Pb incorporated on the Sc sublattice (PbSc) (site 1 of 3) in ordered Sc$_{0.5}$In$_{0.5}$N (P3m1, No. 156) (1 in 9) was studied in AM05 (remark: doubtful: the moment doesn't fit the electron count, so bands are partly filled on this k-mesh), where its total magnetization of the cell equals 0.875 Bohr magnetons and its maximum local spin moment equals 0.122 Bohr magnetons. Zn incorporated on the C sublattice (ZnC) in CuBC$_{4}$N$_{4}$ (P$\bar{4}$3m, No. 215) (1 in 16) was studied in DFT (LDA), where its total magnetization of the cell equals 2 Bohr magnetons and its maximum local spin moment equals 1.544 Bohr magnetons. Within r2SCAN+D3(BJ), a neutral H vacancy (2-fold site) in K2AlH5 (P4/mmm) (32-atom cell) is found to have a total magnetization of the cell of 1 Bohr magnetons and a maximum local spin moment of 0.023 Bohr magnetons. Within SOGGA, a neutral vacant Mg site (VMg) in SnGa$_{2}$MgO$_{6}$ (R3, No. 146) (40-atom cell) is found to have a total magnetization of the cell of 2 Bohr magnetons and a maximum local spin moment of 0.286 Bohr magnetons. Within r2SCAN+rVV10, a neutral V interstitial in VAl2Cl8 (C2/c) (44-atom cell) is found to have a total magnetization of the cell of 11 Bohr magnetons and a maximum local spin moment of 2.604 Bohr magnetons. Within optB86b-vdW, Hf incorporated on the Sr sublattice (HfSr) in cubic perovskite SrSiO$_{3}$ (1 in 8) (remark: doubtful) is found to have a total magnetization of the cell of 0.221 Bohr magnetons and a maximum local spin moment of 0.021 Bohr magnetons. A neutral Sc vacancy (site 2 of 5) in Sc7AlN8 (P2/m) (32-atom cell) was studied in DFT (r2SCAN) (remark: doubtful: the moment doesn't fit the electron count, so bands are partly filled on this k-mesh), where its total magnetization of the cell equals 1.69 Bohr magnetons and its maximum local spin moment equals 0.193 Bohr magnetons. Within SCAN+rVV10, a neutral vacant I site (VI) (site 1 of 2) in BiIn$_{2}$NaI$_{6}$ (R3, No. 146) (30-atom cell) is found to have a total magnetization of the cell of 1 Bohr magnetons and a maximum local spin moment of 0.384 Bohr magnetons.